Simulation summary

Calculations on LaGdCu7 in Cmc21, No. 36 with DFT (PBE) yield a net magnetic moment μ of 0.0 μB per atom. With DFT (r2SCAN), we obtain for K2Cu3FeS4 in C222, No. 21 a net magnetic moment μ of 0.0 μB per atom. With DFT (PBE), we obtain for LiOH·2H2O in Pm, No. 6 a net magnetic moment μ of 0.0 μB per atom. Calculations on Mn2GeO4 in Fd-3m, No. 227 with DFT (PBE) yield a net magnetic moment μ of 0.0 μB per atom. With r²SCAN+D4, we obtain for 1T-TiTe2 a net magnetic moment μ of 0.0 μB per atom. With DFT (r2SCAN), we obtain for Mn4FePt5 in Pmmm, No. 47 a net magnetic moment μ of 0.0 μB per atom. Calculations on NaLaFeNbO6 in P21 with r²SCAN+U yield a net magnetic moment μ of 0.0 μB per atom. With DFT (r2SCAN), we obtain for RbAgC2 in P-6m2, No. 187 a net magnetic moment μ of 0.0 μB per atom. Calculations on Tb2PdCd in Fm-3m, No. 225 with DFT (PBE) (remark: 4f moments left out) yield a net magnetic moment μ of 0.0 μB per atom. Calculations on antifluorite Li2Se in Fm-3m with DFT (r2SCAN) yield a net magnetic moment μ of 0.0 μB per atom. With DFT (r2SCAN), we obtain for Na3Tl(PO4)2 in C2/m, No. 12 a net magnetic moment μ of 0.0 μB per atom. With DFT (r2SCAN), we obtain for LaGaGe in I41md a net magnetic moment μ of 0.0 μB per atom. Calculations on Li2CuBr4 in C2/m, No. 12 with DFT (r2SCAN) yield a net magnetic moment μ of 0.0 μB per atom. Calculations on LiCdP in P-3m1, No. 164 with DFT (r2SCAN) yield a net magnetic moment μ of 0.0 μB per atom. With DFT (PBEsol), we obtain for NaBa2NCl2 in P-3m1, No. 164 a net magnetic moment μ of 0.0 μB per atom. With DFT (r2SCAN), we obtain for SiP2ON4 in Pbam, No. 55 a net magnetic moment μ of 0.0 μB per atom. With DFT (r2SCAN), we obtain for Ba3(AsO4)2 in R-3m, No. 166 a net magnetic moment μ of 0.0 μB per atom. With r²SCAN+U, we obtain for KFe2OF5 in Immm a net magnetic moment μ of 0.0 μB per atom. Calculations on KB3O5 in P21/c, No. 14 with r²SCAN+rVV10 yield a net magnetic moment μ of 0.0 μB per atom. Calculations on Fe2O3 in P6/mmm with DFT (PBE) yield a net magnetic moment μ of 0.2 μB per atom. Experimentally, Fe2O3 (γ) has a saturation moment per atom of 0.472 μB (4.2 K). Calculations on CoUO4 in Imma, No. 74 with r²SCAN+U (remark: the magnetic order is undecided) yield a net magnetic moment μ of 0.5 μB per atom. With DFT (PBE), we obtain for CsNi3Se2S2 in P-3m1, No. 164 a net magnetic moment μ of 0.1 μB per atom. Calculations on Pr2O2Se in P-3m1, No. 164 with DFT (PBE) (remark: 4f moments left out) yield a net magnetic moment μ of 0.0 μB per atom. Calculations on LaNiSi2 in Cmcm, No. 63 with DFT (r2SCAN) yield a net magnetic moment μ of 0.0 μB per atom. Calculations on Zr2GaAl3 in P63/mmc, No. 194 with DFT (r2SCAN) yield a net magnetic moment μ of 0.0 μB per atom. With DFT (r2SCAN), we obtain for Gd3AuO4F2 in P-1, No. 2 a net magnetic moment μ of 0.0 μB per atom. With DFT (r2SCAN), we obtain for La2Al2Si in Cmcm, No. 63 a net magnetic moment μ of 0.1 μB per atom. With r²SCAN+rVV10, we obtain for Pb3Ir2Te3 in R-3, No. 148 a net magnetic moment μ of 0.0 μB per atom. Calculations on LiYZn2Si2 in P-3m1, No. 164 with DFT (r2SCAN) yield a net magnetic moment μ of 0.0 μB per atom. Calculations on Ga2HfF6 in R-3, No. 148 with r²SCAN+rVV10 yield a net magnetic moment μ of 0.0 μB per atom. With DFT (r2SCAN), we obtain for Li3BiO3 in R-3 a net magnetic moment μ of 0.0 μB per atom. Calculations on Rb2NaTlTe4 in P-6m2, No. 187 with r²SCAN+rVV10 yield a net magnetic moment μ of 0.0 μB per atom.